Calculated properties

rutile SnO2 (P42/mnm, no. 136), Pt-for-Sn substitution, total magnetic moment 1 μB for q = +1 and 0 μB for q = 0
functional: r²SCAN + one-dimensional multiphonon theory with HSE06 coupling
remark: other routes probably dominate; such values missed their lab check badly, and real capture can be far faster
electron capture cross section by direct multiphonon emission at 300 K for the defect in charge state +1: 9e-20 cm²

α-quartz SiO2(10-10) with 7.6 vicinal silanols per nm², Si atom (in C5H16NSi, which has no bond to the surface; bonded to N and 3 C) of reacted SiMe3(NMe2) (turned into C5H16NSi (with H from the slab, with no bond to the surface)), coverage 0.76 per nm²
functional: r²SCAN on r²SCAN+rVV10 geometries
remark: other products may be lower
net Bader charge of the silicon atom in the ground state: 2.84 e
Q_Bader of Si (final state, incl. core-hole charge): 2.00 e
Bader electrons gained by the adsorbate upon core-hole creation (overestimates the charge transfer): 0.07

amorphous indium zinc oxide with an atomic In:Zn ratio of 5:1, In atom (bonded to 5 O and 1 H; to 5 O without the defect; 2.36 Å from the defect) at interstitial H (charge -1; as H on metal; nearest metals Zn at 1.7 Å, In at 2.2 Å, In at 2.4 Å, Zn at 3.1 Å and In at 3.1 Å)
functional: r²SCAN
remark: not checked against measurements; a learned potential made the glass; usually not the lowest form at this charge; includes a lasting rearrangement of the glass; without the cell's charged background, about 0.2 eV higher per unit of positive charge; with the core hole its sign may differ
initial-state chemical shift of the In 1s binding energy from its mean in the defect-free film: -0.14 eV
In 1s BE shift (initial state only, same atom, defective minus pristine): 0.07 eV

aqueous conversion of [Cd(C6H4O2)(OH)(H2O)]⁻ (roughly tetrahedral, singlet, ligand bound by 2 phenolic O) to [Cd(C6H4O2)(OH)]⁻ (trigonal planar, singlet, ligand bound by 2 phenolic O), balanced by liquid water; ligand, in any protonation state: catecholate
functional: PBE0-D3(BJ)/SMD//B3LYP-D4 with no outer waters
remark: not checked against measurements
standard Gibbs free energy change at 25 °C: -3.2 kJ mol⁻¹

amorphous In-Ga-Zn-O (In:Ga:Zn = 1:3:2), O atom (bonded to 2 Ga and 1 Zn; 3.83 Å from the defect) at an O vacancy with one H 3.6 Å away (charge -1; as H on metal; the missing O was bonded to 1 Ga and 3 Zn; the metals nearest to the vacant site are Zn at 1.2 Å, Ga at 1.6 Å, Zn at 2.4 Å, Ga at 3.0 Å and Ga at 3.5 Å)
functional: r²SCAN
remark: such values missed their lab check; a learned potential made the glass; metals trap two of the electrons, and in HSE06 such forms are almost never as stable as charge +1
¹⁷O quadrupolar coupling constant C_Q: 5.22 MHz
η_Q: 0.29

clean Ge(100)-p(2×2) with buckled dimers, C atom (bonded to 3 H and Ga; one of 3 alike) of intact adsorbed GaMe3, adsorbate coverage of 0.78 per nm²
functional: r²SCAN ΔSCF on r²SCAN+rVV10 geometries
remark: its lab check passed, but had no case like this; at best metastable, as a reacted form is lower
C 1s core ionization energy (relative to the vacuum level of the surface with no adsorbate, calibrated using one experimental peak): 287.39 eV

transition state 2 for Si-N bond breaking in the silicon nitride model cluster Si(OH)3-NHSiH3 by H3O⁺ in aqueous acid, 6 further explicit waters, etchant at 1 mol/L, associative path; at this point: Si-N breaks and H transfer
functional: B3LYP-D4/C-PCM
silicon–nitrogen separation along the bond to the leaving group: 2.522 Å
modulus of the imaginary frequency ω_i: 86 cm-1

the aqueous cleavage of the Si-O bond of Si(OSiH3)(OH)2-OH (a cluster model of SiO2) by H2F3⁻, 3 further explicit waters, etchant at 1 mol/L, an alternative to the lowest path found, associative path
functional: r²SCAN-D4/SMD//B3LYP-D4
remark: this method missed its lab check
Gibbs free energy barrier at 25 °C (largest rise from the reactants or any preceding minimum): 39.9 kJ mol⁻¹